Computed values

| Formula | Space group | System | Theory | Remark | Result |
|---|---|---|---|---|---|
| monoclinic Cs₂NbBr₆ | C2/m | lattice fixed to that of Tl₂NbBr₆ | MS-B86bl | - | density of states within about 0.2 eV of the Fermi level 1.084 states/eV per atom |
| tetragonal RhPd₄Zn₅ | P4/mmm | - | LAK | - | density of states within about 0.2 eV of the Fermi level 0.253 states/eV per atom |
| La2Ni4PdSi3 | P-4m2 | - | PBEsol | - | density of states within about 0.2 eV of the Fermi level 0.740 states/eV per atom |
| MnCuZn6 | P4/mmm | +3% biaxial strain in the (001) plane | PBEsol | - | density of states within about 0.2 eV of the Fermi level 0.329 states/eV per atom; spin polarisation near the Fermi level -19.09 %; largest spin moment on one atom 2.992 μB; energy relative to the unstrained cell 5.816 meV/atom; mean in-plane stress, positive in tension 2.212 GPa |
| rhombohedral InLaS₂ | R3̄m | - | r²SCAN | - | density of states within about 0.2 eV of the Fermi level 0.380 states/eV per atom; mean Fermi velocity 5.155 10⁵ m/s |
| rhombohedral Mg₂HfBiO₆ | R3 | biaxially strained by +2.4% in the (0001) plane, cell otherwise fixed | rSCAN | - | density of states within about 0.2 eV of the Fermi level 0.480 states/eV per atom |
| orthorhombic Sr₃Zn₂Sn₂ | Immm | -3% (001) biaxial strain | PBEsol | - | density of states within about 0.2 eV of the Fermi level 0.650 states/eV per atom; energy relative to the unstrained cell 13.11 meV/atom; mean in-plane stress, positive in tension -2.155 GPa |
| tetragonal Y₂ScBN₄ | I4̄m2 | - | BLYP | - | density of states within about 0.2 eV of the Fermi level 0.045 states/eV per atom |
| rhombohedral Hf₄SiC₅ | R3m | - | optB88-vdW | - | density of states within about 0.2 eV of the Fermi level 0.505 states/eV per atom |
| orthorhombic MoRu₆Co | Cmm2 | - | MS-B86bl | - | density of states within about 0.2 eV of the Fermi level 0.940 states/eV per atom |
| trigonal TaSn₂SSe₅ | P3m1 | -1.5% (0001) biaxial strain | HSE06+D3(BJ) | - | density of states within about 0.2 eV of the Fermi level 0.192 states/eV per atom |
| orthorhombic Mn₅V₃ | Cmmm | lattice fixed to that of Mo₅V₃ | r²SCAN | doubtful | density of states within about 0.2 eV of the Fermi level 0.238 states/eV per atom; spin polarisation near the Fermi level 59.01 %; largest spin moment on one atom 3.723 μB |
| tetragonal CoPd₄In₅ | P4/mmm | - | r²SCAN | - | density of states within about 0.2 eV of the Fermi level 0.340 states/eV per atom; spin polarisation near the Fermi level -14.33 %; largest spin moment on one atom 1.253 μB |
| tetragonal Nb₂Mn | I4/mmm | - | HSE06 | - | density of states within about 0.2 eV of the Fermi level 0.361 states/eV per atom; mean Fermi velocity 6.821 10⁵ m/s; shear modulus (Hill average) 98.41 GPa; Young's modulus (Hill average) 255.9 GPa; elastic constant C11 377.4 GPa; elastic constant C12 128.9 GPa |
| rhombohedral GeSi₈C | R3m | [112̄0] axis strained uniaxially by -3% | r²SCAN | - | density of states within about 0.2 eV of the Fermi level 0.056 states/eV per atom; energy relative to the unstrained cell 8.501 meV/atom; uniaxial stress, positive in tension -4.891 GPa |
| orthorhombic Hf₂TiN | Cmmm | lattice fixed to that of Hf₂ZrN | HSE06 | - | density of states within about 0.2 eV of the Fermi level 0.398 states/eV per atom; mean Fermi velocity 4.263 10⁵ m/s |
| tetragonal WNi₄ | I4/m | [110] axis strained uniaxially by +2.4% | LDA | - | density of states within about 0.2 eV of the Fermi level 0.899 states/eV per atom |
| orthorhombic SrAuGe₂ | Cmcm | +2% (001) biaxial strain | r2SCAN+rVV10 | - | density of states within about 0.2 eV of the Fermi level 0.325 states/eV per atom |
| beta-zirconium monosilicide | - | [100] axis strained uniaxially by +0.75% | LDA | - | density of states within about 0.2 eV of the Fermi level 0.261 states/eV per atom; mean Fermi velocity 4.940 10⁵ m/s; energy relative to the unstrained cell 0.469 meV/atom; uniaxial stress, positive in tension 1.296 GPa |
| tetragonal ZrPd₅Ga | P4/mmm | - | HSE06 | - | density of states within about 0.2 eV of the Fermi level 0.144 states/eV per atom; shear modulus (Hill average) 64.54 GPa; Young's modulus (Hill average) 171.1 GPa; elastic constant C11 226.5 GPa; elastic constant C12 126.3 GPa; elastic constant C13 136.0 GPa |
| tetragonal Sr₂Pd₃AuBi₄ | P4̄m2 | - | r2SCAN+SOC | - | density of states within about 0.2 eV of the Fermi level 0.422 states/eV per atom |
| trigonal KNaZnCdBiSb | P3m1 | - | PBEsol | - | density of states within about 0.2 eV of the Fermi level 0.090 states/eV per atom |
| tetragonal TaMnNi₂ | I4/mmm | lattice fixed to that of TaMnPt₂ | r²SCAN | - | density of states within about 0.2 eV of the Fermi level 0.867 states/eV per atom; mean Fermi velocity 3.100 10⁵ m/s; spin polarisation near the Fermi level -58.12 %; largest spin moment on one atom 3.749 μB |
| monoclinic AuSi₄As₂ | C2/m | lattice fixed to that of AuSi₄P₂ | mBEEF | - | density of states within about 0.2 eV of the Fermi level 0.241 states/eV per atom |
| LuGeSi | Cmcm | on the lattice of YGeSi | PBEsol | - | density of states within about 0.2 eV of the Fermi level 0.405 states/eV per atom; shear modulus (Hill average) 48.94 GPa; Young's modulus (Hill average) 117.1 GPa; Poisson's ratio (Hill average) 0.196; longitudinal speed of sound in a polycrystal 4.126 km/s; transverse speed of sound in a polycrystal 2.536 km/s |
| cubic Ga₄PBi₃ | P4̄3m | - | HSE06 | - | density of states within about 0.2 eV of the Fermi level 0.018 states/eV per atom |
| tetragonal Ti₄AgAl₅ | P4/mmm | uniaxially strained by +2.4% along [001], zero transverse strain | LDA+SOC | - | density of states within about 0.2 eV of the Fermi level 0.780 states/eV per atom |
| BaSnBi2 | Cmcm | - | r²SCAN | - | density of states within about 0.2 eV of the Fermi level 0.428 states/eV per atom |
| orthorhombic Cu₂OCl₂ | Fddd | - | PBEsol | - | density of states within about 0.2 eV of the Fermi level 0.774 states/eV per atom |
| LaYFe2CSi2 | Cm | - | HSE03 | - | density of states within about 0.2 eV of the Fermi level 0.300 states/eV per atom |
| hexagonal Ti₄AlGeC₂ | P6̄m2 | - | PBEsol | - | density of states within about 0.2 eV of the Fermi level 0.384 states/eV per atom; shear modulus (Hill average) 119.8 GPa; Young's modulus (Hill average) 286.1 GPa; elastic constant C11 315.0 GPa; elastic constant C12 76.15 GPa; elastic constant C13 80.92 GPa |
| tetragonal Mn₂Fe₃Pt₂Ni₃ | P4/mmm | - | HSE06 | not the ground state | density of states within about 0.2 eV of the Fermi level 0.330 states/eV per atom; spin polarisation near the Fermi level -29.45 %; largest spin moment on one atom 4.050 μB |